With r²SCAN, we obtain for iron aluminum nitride (Fe3AlN4) (No. 115) a magnetic moment per atom of 0.00 μB/atom.
With r²SCAN, we obtain for Na2Sr(O2)2 (No. 122) a magnetic moment per atom of 0.00 μB/atom.
Calculations on calcium gallium oxide (CaGa2O4) (No. 63) with r²SCAN yield a magnetic moment per atom of 0.00 μB/atom.
Calculations on Ta5Nb3C4 (P3m1) with r²SCAN yield a magnetic moment per atom of 0.00 μB/atom.
Calculations on MoFeSn intermetallic (No. 216) with r²SCAN yield a magnetic moment per atom of 0.00 μB/atom.
With r2SCAN+U, we obtain for scandium tungsten oxide (Sc7W3O20) (No. 13) (remark: the magnetic order is undecided) a magnetic moment per atom of 0.03 μB/atom.
Calculations on skutterudite IrSb3 with r2SCAN+rVV10 yield a magnetic moment per atom of 0.00 μB/atom.
With r²SCAN, we obtain for copper nickel tin telluride (CuNi2SnTe2) (No. 194) a magnetic moment per atom of 0.00 μB/atom.
With r2SCAN+rVV10, we obtain for PbZn(BO3)2 (P2/c) a magnetic moment per atom of 0.00 μB/atom.
Calculations on magnesium zirconium titanium nitride (MgZr2TiN4) (No. 131) with r²SCAN yield a magnetic moment per atom of 0.00 μB/atom.
Calculations on barium silver antimonide (BaAgSb) (No. 194) with HSEsol yield a magnetic moment per atom of 0.00 μB/atom.
Calculations on cesium scandium thorium telluride (CsSc2ThTe2) (No. 164) with r²SCAN yield a magnetic moment per atom of 0.00 μB/atom.